Cr_Sn in rutile SnO₂ (space group P4₂/mnm) (charge +2, spin 1, about C2v symmetry, nucleus: Sn with 6 O at 2.05 to 2.16 Å, 3.73 Å from the atom with the most spin, mean of 4 alike) was studied in DD-PBE0 on HSE06 geometries (remark: the isotropic part lacks core polarization), where its isotropic ¹¹⁹Sn hyperfine coupling constant A_iso equals -22.7 MHz and its A_dip(¹¹⁹Sn) (A∥ = A_iso + 2A_dip) equals -1.38 MHz.